Ge-substituted Pca2₁ Hf$_{0.5}$Zr$_{0.5}$O$_{2}$, 6.25% of cation sites, (111)-oriented film, ε = -1% (biaxial), one Hf$_{15}$Zr$_{15}$Ge$_{2}$O$_{64}$ special quasirandom structure, monodomain, x1 along the long cell axis, x3 along P referenced to fluorite | r2SCAN+rVV10 (remark: not checked against measurements) | stiffness tensor element c$_{11}$ 341 GPa | stiffness tensor element c$_{22}$ 390 GPa | stiffness tensor element c$_{33}$ 392 GPa | stiffness tensor element c$_{23}$ 135 GPa | stiffness tensor element c$_{13}$ 106 GPa | stiffness tensor element c$_{12}$ 134 GPa
Pca2₁ Hf$_{0.5}$Zr$_{0.5}$O$_{2}$ with 3.12% Sr on cation sites, compensated by vacancies on 1.56% of O sites, (001)-oriented film, ε = +2% (biaxial), one Zr$_{16}$Hf$_{15}$SrO$_{63}$ special quasirandom structure, monodomain, x1 along the long cell axis, x3 along P referenced to fluorite | r²SCAN (remark: not checked against measurements) | stiffness tensor element c$_{11}$ 195 GPa | stiffness tensor element c$_{22}$ 344 GPa | stiffness tensor element c$_{33}$ 340 GPa | stiffness tensor element c$_{23}$ 101 GPa | stiffness tensor element c$_{13}$ 53 GPa | stiffness tensor element c$_{12}$ 53 GPa
polar o-phase of Hf$_{0.5}$Zr$_{0.5}$O$_{2}$ (Pca2₁), (111)-oriented film, ε = +3% (biaxial), one Hf$_{16}$Zr$_{16}$O$_{64}$ special quasirandom structure, monodomain, x1 along the long cell axis, x3 along P referenced to fluorite | DFT-LDA (remark: not checked against measurements) | stiffness tensor element c$_{11}$ 313 GPa | stiffness tensor element c$_{22}$ 379 GPa | stiffness tensor element c$_{33}$ 376 GPa | stiffness tensor element c$_{23}$ 115 GPa | stiffness tensor element c$_{13}$ 87 GPa | stiffness tensor element c$_{12}$ 110 GPa
wurtzite AlN co-doped with Be (8.33% of cation sites) and Hf (8.33% of cation sites), zero stress, one Al$_{40}$Be$_{4}$Hf$_{4}$N$_{48}$ special quasirandom structure (SQS), single-domain | HSE (remark: not checked against measurements) | stiffness tensor element c$_{11}$ 368 GPa | stiffness tensor element c$_{12}$ 141 GPa | stiffness tensor element c$_{13}$ 120 GPa | stiffness tensor element c$_{33}$ 303 GPa | stiffness tensor element c$_{44}$ 113 GPa
Pca2₁ ZrO$_{2}$ with 3.12% Cd on cation sites, compensated by vacancies on 1.56% of O sites, mechanically free, single Zr$_{31}$CdO$_{63}$ SQS, monodomain, long axis as 1, polarization as 3, sign of P taken from the fluorite reference | r2SCAN+rVV10 (remark: not checked against measurements) | stiffness tensor element c$_{11}$ 363 GPa | stiffness tensor element c$_{22}$ 370 GPa | stiffness tensor element c$_{33}$ 368 GPa | stiffness tensor element c$_{23}$ 125 GPa | stiffness tensor element c$_{13}$ 113 GPa | stiffness tensor element c$_{12}$ 144 GPa
Gd-substituted wurtzite Al$_{0.67}$Sc$_{0.33}$N (16.7% cation-site substitution), zero stress, one Al$_{24}$Sc$_{16}$Gd$_{8}$N$_{48}$ special quasirandom structure (SQS), single-domain | r2SCAN+rVV10 (remark: not checked against measurements) | stiffness tensor element c$_{11}$ 248 GPa | stiffness tensor element c$_{12}$ 145 GPa | stiffness tensor element c$_{13}$ 128 GPa | stiffness tensor element c$_{33}$ 179 GPa | stiffness tensor element c$_{44}$ 89 GPa
wurtzite Al0.75Sc0.25N with Zr on 6.25% of the cation sites and compensating vacancies on 2.08% of the cation sites, (0001) film at 0% biaxial strain, one quasi-random Al32Sc12Zr3N48 cell, single domain | DFT-LDA (remark: not checked against measurements) | stiffness tensor element c$_{11}$ 300 GPa | stiffness tensor element c$_{12}$ 161 GPa | stiffness tensor element c$_{13}$ 134 GPa | stiffness tensor element c$_{33}$ 201 GPa | stiffness tensor element c$_{44}$ 104 GPa
wurtzite AlN co-doped with Ca (16.7% of cation sites) and V (8.33% of cation sites), zero stress, one Al$_{36}$Ca$_{8}$V$_{4}$N$_{48}$ special quasirandom structure (SQS), single-domain | DFT-LDA (remark: not checked against measurements) | stiffness tensor element c$_{11}$ 284 GPa | stiffness tensor element c$_{12}$ 128 GPa | stiffness tensor element c$_{13}$ 117 GPa | stiffness tensor element c$_{33}$ 248 GPa | stiffness tensor element c$_{44}$ 79 GPa